{"compound": "ZrSiC2", "space_group": "R3m, rhombohedral", "system": "pressure: 2.5 GPa", "method": "LAK", "harmonic mean of the directional hole effective masses [m0]": 0.807}
{"compound": "ScBiFe2O6", "space_group": "R3", "method": "PBE+U", "E_f [eV/atom]": -2.2}